{"formula": "BaAg4Si2", "sg": "Cmmm", "xc": "r²SCAN", "absorption of a small sphere in water (400 to 700 nm) [μm²/μm³]": 22, "absorption of a small sphere in water (700 to 1350 nm) [μm²/μm³]": 9.0}